1. ordered Sb2Se1.5Te1.5 (space group C2/m): HSE06+D4 (remark: doubtful: the step to a band edge, which was taken from another method's bands, may not hold here) calculated energy band gap 0.0 eV [expt.: Sb2Se1.5Te1.5 (alloy): optical gap 0.09 eV (optical properties)]
2. SrHg (space group Pm-3m), (110) surface, 11.4 Å thick: DFT-PBE calculated energy band gap 0.0 eV